First-principles data

Task: estimate the HSE06 result for interstitial N (N_i) in monoclinic zirconia (net spin 0 μB at charge +5 and 1 μB at charge +4, in a metastable form at charge +5) (remark: a lower electronic state was found; one charge is never the lowest (negative U); an unsure charge correction; the host also self-traps holes; such energies were too low in their lab check).
Answer: E_opt (vertical), hole photoionization to the valence band from charge +5 2.01 eV

Q: What does HISS give for Cl replacing N (Cl_N) in wurtzite aluminum nitride (space group P63mc) (net spin 1 μB at charge +1 and 0 μB at charge 0, in a metastable form at charge 0) (remark: such values missed their lab check)?
A: The E_opt (vertical), electron photoionization to the conduction band from charge 0 is 2.09 eV and the photon energy of vertical emission on hole capture at charge 0, if radiative is 4.52 eV.

Task: estimate the r2SCAN result for Tc replacing Ti (Tc_Ti) in rutile (titanium dioxide) (net spin 3 μB at charge 0 and 2 μB at charge -1) (remark: one charge would lose its carrier to a band; depends on the cell's size; such energies were too low in their lab check).
Answer: E_opt (vertical), electron photoionization to the conduction band from charge -1 0.73 eV

Task: estimate the r2SCAN result for the C-vacancy pair (C_Al–V_O) in sapphire (alumina) (net spin 1 μB at charge 0 and 2 μB at charge -1) (remark: it has rearranged away from the named sites; one charge is never the lowest (negative U); the same atoms are lower as another defect; a lower electronic state was found; such energies were too low in their lab check).
Answer: E_opt (vertical), electron photoionization to the conduction band from charge -1 5.47 eV and photon energy of vertical emission on hole capture at charge -1, if radiative 1.68 eV

Task: estimate the HISS result for the La-Cu pair (La_Hf–Cu_i) in monoclinic hafnium oxide (net spin 1 μB at charge -1 and 0 μB at charge -2) (remark: one charge is never the lowest (negative U); such values missed their lab check).
Answer: E_opt (vertical), electron photoionization to the conduction band from charge -2 2.08 eV

Task: estimate the HSE06 result for La on Hf's site in HfZrO4 (space group Pc) (net spin 3 μB at charge +2 and 2 μB at charge +1) (remark: the same atoms are lower as another defect; the spin is unsure; the host also self-traps holes; such energies were too low in their lab check).
Answer: E_opt (vertical), hole photoionization to the valence band from charge +2 1.67 eV

Task: estimate the HISS result for F replacing O (F_O) in A-lanthanum oxide (on the O site with 6 La neighbours at a mean 2.73 Å, net spin 0 μB at charge +1 and 1 μB at charge 0) (remark: such values missed their lab check).
Answer: E_opt (vertical), electron photoionization to the conduction band from charge 0 1.30 eV

Q: What does HISS give for interstitial H next to interstitial O in bixbyite In2O3 (space group Ia-3) (net spin 1 μB at charge +2 and 0 μB at charge +1, in a metastable form at charge +1) (remark: the pair isn't bound at some charges; the host also self-traps holes; such values missed their lab check)?
A: The E_opt (vertical), hole photoionization to the valence band from charge +2 is 2.78 eV.

Q: What does r2SCAN give for P replacing S (P_S) in zinc-blende ZnS (net spin 0 μB at charge +1 and 1 μB at charge 0) (remark: the spin is unsure; one charge would lose its carrier to a band; such energies were too low in their lab check)?
A: The E_opt (vertical), hole photoionization to the valence band from charge +1 is 2.68 eV.

Task: estimate the HISS result for the N-Li pair (N_O–Li_i) in α-quartz silica (net spin 1 μB at charge -1 and 0 μB at charge -2, in a metastable form at charge -2) (remark: one charge is never the lowest (negative U); a lower electronic state was found; the pair isn't bound at some charges; such values missed their lab check).
Answer: E_opt (vertical), electron photoionization to the conduction band from charge -2 3.36 eV and photon energy of vertical emission on hole capture at charge -2, if radiative 5.61 eV

Q: What does HSE06 give for Bi on Ge's site next to S on Ge's site in diamond-cubic Ge (space group Fd-3m) (net spin 1 μB at charge 0 and 0 μB at charge -1) (remark: it has rearranged away from the named sites; one charge is never the lowest (negative U); such energies were too low in their lab check)?
A: The E_opt (vertical), electron photoionization to the conduction band from charge -1 is 0.44 eV and the photon energy of vertical emission on hole capture at charge -1, if radiative is 0.35 eV.

Task: estimate the DD-r2SCAN result for the Zn-vacancy pair (Zn_Ga–V_Ga) in ZB gallium arsenide (net spin 0 μB at charge -2 and 1 μB at charge -3) (remark: the same atoms are lower as another defect; the spin is unsure; a lower electronic state was found; the pair isn't bound at some charges; such values missed their lab check).
Answer: E_opt (vertical), electron photoionization to the conduction band from charge -3 0.85 eV and photon energy of vertical emission on hole capture at charge -3, if radiative 0.50 eV

Q: What does HSE06 give for B replacing Be (B_Be) in α-beryllium oxide (net spin 0 μB at charge -3 and 1 μB at charge -4, in a metastable form at charge -3) (remark: the same atoms are lower as another defect; an unsure charge correction; such energies were too low in their lab check)?
A: The E_opt (vertical), electron photoionization to the conduction band from charge -4 is 2.78 eV and the photon energy of vertical emission on hole capture at charge -4, if radiative is 6.79 eV.

Q: What does DD-r2SCAN give for interstitial H (H_i) in alpha-quartz germanium dioxide (net spin 0 μB at charge +1 and 1 μB at charge 0) (remark: one charge is never the lowest (negative U); such values missed their lab check)?
A: The E_opt (vertical), electron photoionization to the conduction band from charge 0 is 4.00 eV and the photon energy of vertical emission on hole capture at charge 0, if radiative is 3.82 eV.

Q: What does HSE06 give for the Sn-N pair (Sn_Si–N_i) in silicon-I (net spin 1 μB at charge 0 and 0 μB at charge -1, in a metastable form at charge 0) (remark: such energies were too low in their lab check)?
A: The E_opt (vertical), electron photoionization to the conduction band from charge -1 is 0.35 eV and the photon energy of vertical emission on hole capture at charge -1, if radiative is 0.79 eV.

Task: estimate the r2SCAN result for Mg on Si's site next to Ti on Si's site in beta-Si3N4 (space group P63/m) (net spin 0 μB at charge -2 and 1 μB at charge -3) (remark: the pair isn't bound at some charges; such energies were too low in their lab check).
Answer: E_opt (vertical), electron photoionization to the conduction band from charge -3 1.28 eV and photon energy of vertical emission on hole capture at charge -3, if radiative 3.71 eV